First-principles data

According to DFT (r2SCAN), Bi₃RuO₇ (space group #20) has a maximum on-site magnetic moment of 1.32 μB, a μ_0M_s of 0.00 T and an energy of the lowest non-ferromagnetic order relative to the ferromagnetic state of -164 meV per magnetic atom.
At the DFT (r2SCAN) level, MgAl₂O₄ spinel (space group #227) shows a crystal density of 3.58 g/cc, a decomposition energy (negative if stable) of -41 meV atom⁻¹ and a crystal binding energy relative to isolated atoms of 6.15 eV/atom. In the lab, it shows a density of 3.55 g/cm³ (spinel) and a cohesive energy of 6.101 eV per atom.